Computed values

Q: What does MACE-MPA-0 (machine-learned potential) give for a (11-20)-oriented AlInN2 surface in R-3m, rhombohedral (6.1 Å thick)?
A: The surface energy σ is 1.27 J/m².

Task: estimate the LDA result for a (001)-oriented InBi surface in P4/nmm, tetragonal (14.7 Å thick) (remark: doubtful: it includes the strain energy of another functional's geometry).
Answer: surface energy σ 0.37 J/m²